{"compound": "aqueous cleavage of the Si-As bond of SiH2(OH)-AsH2 (a cluster model of arsenic-doped silicon) by OH⁻", "system": "microsolvated by 3 extra waters, 1 mol/L etchant, associative route", "method": "PBE0-D3(BJ)/SMD//B3LYP-D4", "remark": "this method missed its lab check", "Gibbs energy of the reactant complex relative to the separated reactants (25 °C) [kJ/mol]": -13.5, "Gibbs energy of the first transition state relative to the separated reactants (Si-O forms and H transfer, 25 °C) [kJ/mol]": 43.6, "Gibbs energy of the first intermediate relative to the separated reactants (adduct, 25 °C) [kJ/mol]": 3.2, "Gibbs energy of the second intermediate relative to the separated reactants (with the bond broken and a new group on the center, 25 °C) [kJ/mol]": -33.8, "Gibbs energy of the third transition state relative to the separated reactants (H transfer, 25 °C) [kJ/mol]": -17.2, "Gibbs energy of the product complex relative to the separated reactants (25 °C) [kJ/mol]": -61.9}
{"compound": "the aqueous cleavage of the Ge-Ge bond of Ge(GeH3)(OH)2-GeH3 (a cluster model of germanium) by water (helped by H3PO4)", "system": "3 further explicit waters, etchant at 1 mol/L, direct path with no adduct", "method": "LC-ωPBE-D3(BJ)/SMD//B3LYP-D4", "remark": "this method missed its lab check", "Gibbs energy of the reactant complex relative to the separated reactants (25 °C) [kJ/mol]": 11.2, "Gibbs energy of the intermediate relative to the separated reactants (with the bond broken and a new group on the center, 25 °C) [kJ/mol]": 151.1, "Gibbs energy of the second transition state relative to the separated reactants (2 H transfers, 25 °C) [kJ/mol]": 148.4, "Gibbs energy of the product complex relative to the separated reactants (25 °C) [kJ/mol]": 4.9}
{"compound": "aqueous cleavage of the Si-C bond of Si(OH)3-C2H5 (a cluster model of a low-k film, as made or after a plasma) by OH⁻", "system": "microsolvated by 3 extra waters, 1 mol/L etchant, associative route", "method": "ωB97M-V/SMD//B3LYP-D4", "remark": "this method missed its lab check", "Gibbs energy of the reactant complex relative to the separated reactants (25 °C) [kJ/mol]": -1.8, "Gibbs energy of the first transition state relative to the separated reactants (Si-O forms, 25 °C) [kJ/mol]": 49.7, "Gibbs energy of the intermediate relative to the separated reactants (adduct, 25 °C) [kJ/mol]": 37.5, "Gibbs energy of the second transition state relative to the separated reactants (Si-C breaks and H transfer, 25 °C) [kJ/mol]": 135.6, "Gibbs energy of the product complex relative to the separated reactants (25 °C) [kJ/mol]": -102.0}
{"compound": "the aqueous cleavage of the Si-N bond of Si(NH2)(OH)2-NH2 (a cluster model of silicon nitride) by H3PO4", "system": "3 further explicit waters, etchant at 1 mol/L, associative path", "method": "LC-ωPBE-D3(BJ)/SMD//B3LYP-D4", "remark": "this method missed its lab check", "Gibbs energy of the reactant complex relative to the separated reactants (25 °C) [kJ/mol]": -18.9, "Gibbs energy of the first transition state relative to the separated reactants (Si-O forms, 25 °C) [kJ/mol]": 1.8, "Gibbs energy of the first intermediate relative to the separated reactants (adduct, 25 °C) [kJ/mol]": -36.4, "Gibbs energy of the second transition state relative to the separated reactants (2 H transfers, 25 °C) [kJ/mol]": -18.9, "Gibbs energy of the second intermediate relative to the separated reactants (adduct, 25 °C) [kJ/mol]": -70.7, "Gibbs energy of the third transition state relative to the separated reactants (Si-N breaks, 25 °C) [kJ/mol]": -30.4}
{"compound": "Si–H bond cleavage in SiH2F-H by H2O in aqueous solution", "system": "3 additional explicit water molecules, pure water, associative mechanism", "method": "LC-ωPBE-D3(BJ)/SMD//B3LYP-D4", "remark": "this method missed its lab check", "Gibbs energy of the reactant complex relative to the separated reactants (25 °C) [kJ/mol]": 22.5, "Gibbs energy of the first intermediate relative to the separated reactants (adduct, 25 °C) [kJ/mol]": 17.3, "Gibbs energy of the second intermediate relative to the separated reactants (adduct, 25 °C) [kJ/mol]": 60.2, "Gibbs energy of the third transition state relative to the separated reactants (Si-H breaks and H transfer, 25 °C) [kJ/mol]": 70.9, "Gibbs energy of the product complex relative to the separated reactants (25 °C) [kJ/mol]": -66.6}
{"compound": "oxidation of the Si–Ge bond in Si(OSiH3)2(GeH3)-GeH3 (a cluster model of SiGe beneath its native oxide) by HO2⁻ in aqueous solution", "system": "microsolvated by 3 additional H2O, c(etchant) = 1 mol/L, oxidation in multiple steps", "method": "LC-ωPBE-D3(BJ)/SMD//B3LYP-D4", "remark": "this method missed its lab check", "Gibbs energy of the reactant complex relative to the separated reactants (25 °C) [kJ/mol]": 23.9, "Gibbs energy of the intermediate relative to the separated reactants (adduct, 25 °C) [kJ/mol]": 3.7, "Gibbs energy of the second transition state relative to the separated reactants (Ge-O forms, Si-Ge breaks and O-O breaks, 25 °C) [kJ/mol]": 31.0, "Gibbs energy of the product complex relative to the separated reactants (25 °C) [kJ/mol]": -468.6}
{"compound": "the aqueous cleavage of the Si-O bond of Si(OH)F2-OSiH3 (a cluster model of SiO2) by F⁻", "system": "2 further explicit waters, etchant at 1 mol/L, associative path", "method": "r2SCAN-D4/SMD//B3LYP-D4", "remark": "this method missed its lab check", "Gibbs energy of the reactant complex relative to the separated reactants (25 °C) [kJ/mol]": -13.2, "Gibbs energy of the first transition state relative to the separated reactants (Si-F forms, 25 °C) [kJ/mol]": -1.0, "Gibbs energy of the first intermediate relative to the separated reactants (adduct, 25 °C) [kJ/mol]": -31.5, "Gibbs energy of the second intermediate relative to the separated reactants (adduct, 25 °C) [kJ/mol]": -1.6, "Gibbs energy of the third transition state relative to the separated reactants (Si-O breaks and 2 H transfers, 25 °C) [kJ/mol]": 30.1, "Gibbs energy of the product complex relative to the separated reactants (25 °C) [kJ/mol]": -27.9}
{"compound": "the aqueous cleavage of the Si-H bond of Si(OSiH3)3-H (a cluster model of silicon's native oxide) by F⁻ with NH4⁺", "system": "3 further explicit waters, etchant at 1 mol/L, its parts already together, associative path", "method": "PBE0-D3(BJ)/SMD//B3LYP-D4", "remark": "this method missed its lab check", "Gibbs energy of the reactant complex relative to the separated reactants (25 °C) [kJ/mol]": 27.7, "Gibbs energy of the first transition state relative to the separated reactants (Si-F forms, 25 °C) [kJ/mol]": 43.9, "Gibbs energy of the intermediate relative to the separated reactants (adduct, 25 °C) [kJ/mol]": 35.5, "Gibbs energy of the second transition state relative to the separated reactants (Si-H breaks and 2 H transfers, 25 °C) [kJ/mol]": 72.3, "Gibbs energy of the product complex relative to the separated reactants (25 °C) [kJ/mol]": -43.2}
{"compound": "aqueous cleavage of the Zn-O bond of Zn(OH)(H2O)2-OZn(OH)(H2O)2 (a cluster model of an oxide of In, Ga, Zn or Sn, such as IGZO or ITO) by H2O2 (keeping its O-O bond)", "system": "plus 3 explicit H2O, etchant conc. 1 M, route beginning with attachment of the incoming group to the metal", "method": "LC-ωPBE-D3(BJ)/SMD//B3LYP-D4", "remark": "this method missed its lab check; includes the metal's uptake of water; the metal may hold too few waters; forms with a further bridge, which can be much lower, were left out", "Gibbs energy of the reactant complex relative to the separated reactants (25 °C) [kJ/mol]": -6.7, "Gibbs energy of the first transition state relative to the separated reactants (Zn-O forms and 2 H transfers, 25 °C) [kJ/mol]": 9.9, "Gibbs energy of the intermediate relative to the separated reactants (with the bond whole and a new group other than water on the metal, 25 °C) [kJ/mol]": 3.1, "Gibbs energy of the second transition state relative to the separated reactants (Zn-O breaks, 25 °C) [kJ/mol]": 26.1, "Gibbs energy of the product complex relative to the separated reactants (25 °C) [kJ/mol]": 10.3}
{"compound": "aqueous cleavage of the Si-O bond of Si(OH)2-O in the ring Si(OH)2O(SiH2O) (a cluster model of strained SiO2) by water", "system": "3 additional explicit water molecules, pure water, associative mechanism", "method": "PBE0-D3(BJ)/SMD//B3LYP-D4", "remark": "this method missed its lab check", "Gibbs energy of the reactant complex relative to the separated reactants (25 °C) [kJ/mol]": 2.5, "Gibbs energy of the first transition state relative to the separated reactants (Si-O forms, 25 °C) [kJ/mol]": 21.6, "Gibbs energy of the first intermediate relative to the separated reactants (adduct, 25 °C) [kJ/mol]": 2.6, "Gibbs energy of the second intermediate relative to the separated reactants (adduct, 25 °C) [kJ/mol]": 14.4, "Gibbs energy of the third transition state relative to the separated reactants (Si-O breaks, 25 °C) [kJ/mol]": 26.9, "Gibbs energy of the product complex relative to the separated reactants (25 °C) [kJ/mol]": -88.6}
{"compound": "wet-etch step in which aqueous F⁻ breaks the Ge-O bond of the GeO2 cluster model Ge(OH)3-OGeH3", "system": "microsolvated by 3 extra waters, 1 mol/L etchant, associative route", "method": "LC-ωPBE-D3(BJ)/SMD//B3LYP-D4", "remark": "this method missed its lab check", "Gibbs energy of the reactant complex relative to the separated reactants (25 °C) [kJ/mol]": 26.3, "Gibbs energy of the first transition state relative to the separated reactants (Ge-F forms, 25 °C) [kJ/mol]": 39.7, "Gibbs energy of the first intermediate relative to the separated reactants (adduct, 25 °C) [kJ/mol]": 24.2, "Gibbs energy of the second transition state relative to the separated reactants (2 H transfers, 25 °C) [kJ/mol]": 78.9, "Gibbs energy of the second intermediate relative to the separated reactants (adduct, 25 °C) [kJ/mol]": 78.7, "Gibbs energy of the third transition state relative to the separated reactants (Ge-O breaks, 25 °C) [kJ/mol]": 80.0}
{"compound": "the aqueous cleavage of the Si-N bond of Si(NHSiH3)3-NH2 (a cluster model of silicon nitride) by water (helped by ethylenediamine)", "system": "3 further explicit waters, etchant at 1 mol/L, associative path", "method": "LC-ωPBE-D3(BJ)/SMD//B3LYP-D4", "remark": "this method missed its lab check", "Gibbs energy of the reactant complex relative to the separated reactants (25 °C) [kJ/mol]": 17.1, "Gibbs energy of the first transition state relative to the separated reactants (Si-O forms and H transfer, 25 °C) [kJ/mol]": 60.0, "Gibbs energy of the first intermediate relative to the separated reactants (adduct, 25 °C) [kJ/mol]": 53.1, "Gibbs energy of the second transition state relative to the separated reactants (H transfer, 25 °C) [kJ/mol]": 55.8, "Gibbs energy of the second intermediate relative to the separated reactants (adduct, 25 °C) [kJ/mol]": 14.3, "Gibbs energy of the product complex relative to the separated reactants (25 °C) [kJ/mol]": -45.8}